Simulation summary

compound & system & functional & remark & result \\
\hline
clean Rh(111) & F atom (in F4W; bonded to W; one of 4 alike) of the adsorbed product of the step WF5* → WF4* + F* (earlier: WF6 dissociates at its bond to F), adsorbate coverage of 1.01 per nm² & r²SCAN ΔSCF on r²SCAN+rVV10 geometries & not checked against measurements; the product may have lower forms & F 1s binding energy shift relative to F bonded to W in gas-phase WF$_{6}$ (work function of the adsorbate-free surface added) -3.71 eV; F 1s BE shift, initial-state part (adsorbate-free surface WF added, reference: F bonded to W in gas-phase WF$_{6}$) -1.12 eV; electronic relaxation part of the work-function-corrected fluorine 1s XPS shift vs. F attached to W in WF$_{6}$ vapour (Φ of the adsorbate-free surface added) -2.59 eV \\
hydroxylated (-111) face of monoclinic-phase HfO$_{2}$ bearing 2.3 terminal and 2.3 bridging OH groups per square nanometer & F atom (bonded to Ti; accepting an H bond from O; one of 2 alike) of intact adsorbed TiF4, adsorbate coverage of 0.76 per nm² & r²SCAN ΔSCF on r²SCAN+rVV10 geometries & not checked against measurements & chemical shift ΔE$_{b}$ of the fluorine 1s binding energy relative to fluorine bonded to titanium in TiF$_{4}$ vapour -3.04 eV; initial-state contribution to the F 1s core-level shift relative to F bonded to Ti in gas-phase TiF$_{4}$ -1.53 eV; final-state term of ΔBE(F 1s) vs. gas-phase TiF$_{4}$ (reference F bonded to Ti) -1.51 eV \\
clean rutile TiO$_{2}$(110) surface & F atom (in C5HF6O2; bonded to C; one of 6 alike) of reacted hexafluoroacetylacetone (enol) (split into C5HF6O2 (on Ti) and H (on O)), adsorbate coverage of 0.87 per nm² & HSE06 ΔSCF on r²SCAN+rVV10 geometries & not checked against measurements; other products may be lower & core-level F 1s binding-energy shift relative to F bonded to C in gaseous Hhfac, a mean over 6 such atoms -0.81 eV \\
clean (010) face of orthorhombic NiSi (Pnma, shortest axis b) & F atom (bonded to C; one of 6 alike) of intact adsorbed hexafluoroacetylacetone (enol), adsorbate coverage of 0.89 per nm² & RPBE ΔSCF on r²SCAN+rVV10 geometries & not checked against measurements; the thin slab distorts; the surface is metastable, as it has a lower form & core-level F 1s binding-energy shift (relative to F bonded to C in gaseous Hhfac, a mean over 6 such atoms, after adding the adsorbate-free surface's work function) -2.00 eV \\
clean Al(111) & F atom (in F5W; bonded to W, and to Al of the surface; one of 3 alike) of the adsorbed product of the step WF6 → WF5* + F*, adsorbate coverage of 0.91 per nm² & r²SCAN ΔSCF on r²SCAN+rVV10 geometries & not checked against measurements; the product may have lower forms & F 1s binding energy shift relative to F bonded to W in gas-phase WF$_{6}$ (work function of the adsorbate-free surface added) -3.89 eV; F 1s BE shift, initial-state part (adsorbate-free surface WF added, reference: F bonded to W in gas-phase WF$_{6}$) -1.31 eV; electronic relaxation part of the work-function-corrected fluorine 1s XPS shift vs. F attached to W in WF$_{6}$ vapour (Φ of the adsorbate-free surface added) -2.58 eV \\
clean (-111) face of ZrO$_{2}$ in the monoclinic phase & F atom (bonded to Cl, and to Zr of the surface; one of 2 alike) of intact adsorbed ClF3, adsorbate coverage of 0.75 per nm² & PBEsol ΔSCF on r²SCAN+rVV10 geometries & not checked against measurements; at best metastable, as a reacted form is lower; less sure, as electrons probably drifted into a level that the hole pulls down & F 1s chemical shift referenced to F bonded to Cl in gas-phase ClF$_{3}$ (F–Cl 1.71 Å) -2.61 eV \\
O/TiN(111) (1 ML in bulk-continuation N sites, 1/3 of the O present as OH) & F atom (bonded to C; one of 6 alike) of intact adsorbed hexafluoroacetylacetone (enol), adsorbate coverage of 1.08 per nm² & r²SCAN ΔSCF on r²SCAN+rVV10 geometries & not checked against measurements; an idealized termination; a bond of the surface opens & core-level F 1s binding-energy shift (relative to F bonded to C in gaseous Hhfac, a mean over 6 such atoms, after adding the adsorbate-free surface's work function) -3.03 eV; initial-state part of the F 1s shift (relative to F bonded to C in gaseous Hhfac, a mean over 6 such atoms, after adding the adsorbate-free surface's work function) -1.66 eV; final-state (screening) part of the F 1s shift (relative to F bonded to C in gaseous Hhfac, a mean over 6 such atoms, after adding the adsorbate-free surface's work function) -1.37 eV \\
Ir(111) surface with a 1/4 ML (2×2) oxygen overlayer in fcc hollow sites & F atom (bonded to S; F-S 1.65 Å; one of 2 alike) of intact adsorbed SF4, adsorbate coverage of 0.98 per nm² & RPBE ΔSCF on r²SCAN+rVV10 geometries & not checked against measurements; at best metastable, as a reacted form is lower & ΔE$_{B}$(F 1s) + Φ(adsorbate-free surface), relative to gaseous SF$_{4}$ F bonded to S at 1.66 Å -2.43 eV \\
clean CoSi$_{2}$(111) with the surface stacking sequence Si/Co/Si & F atom (in C4F5; bonded to C; one of 5 alike) of reacted hexafluorobutadiene (split into C4F5 (on Co and Si) and F (on Si)), adsorbate coverage of 0.91 per nm² & r²SCAN ΔSCF on r²SCAN+rVV10 geometries & not checked against measurements; other products may be lower & core-level F 1s binding-energy shift (relative to F bonded to C in gaseous C4F6, a weighted mean over 6 such atoms, after adding the adsorbate-free surface's work function) -3.99 eV; initial-state part of the F 1s shift (relative to F bonded to C in gaseous C4F6, a weighted mean over 6 such atoms, after adding the adsorbate-free surface's work function) -1.35 eV; final-state (screening) part of the F 1s shift (relative to F bonded to C in gaseous C4F6, a weighted mean over 6 such atoms, after adding the adsorbate-free surface's work function) -2.64 eV \\
distorted form of the adsorbate-free c-TaN(100) surface & F atom (bonded to B, and to Ta of the surface; one of 2 alike) of intact adsorbed BF3, adsorbate coverage of 0.65 per nm² & RPBE ΔSCF on r²SCAN+rVV10 geometries & not checked against measurements; the thin slab distorts; the surface is metastable, as it has a lower form; the slab is probably too thin, so it may be 0.4 eV off & F 1s binding energy shift relative to F bonded to B in gas-phase BF$_{3}$ (work function of the adsorbate-free surface added) -4.53 eV \\
bare AlN(10-10) & F atom (bonded to C; F-C 1.33 Å) of intact adsorbed octafluorocyclobutane, coverage 1.08 per nm² & HSE06 ΔSCF on r²SCAN+rVV10 geometries & not checked against measurements; less sure, as electrons probably drifted into a level that the hole pulls down & chemical shift ΔE$_{b}$ of the fluorine 1s binding energy relative to fluorine bonded to carbon in C$_{4}$F$_{8}$ vapour -0.43 eV \\
Si(111) slab with every first-layer Si terminated by a single CH$_{3}$ & F atom (in CF2; bonded to C; one of 2 alike) of reacted CF2 (turned into C2H3F2 (with CH3 from the slab, on Si)), adsorbate coverage of 0.87 per nm² & PBEsol ΔSCF on r²SCAN+rVV10 geometries & not checked against measurements; other products may be lower & chemical shift ΔE$_{b}$ of the fluorine 1s binding energy relative to fluorine bonded to carbon in CF$_{2}$ vapour -5.01 eV \\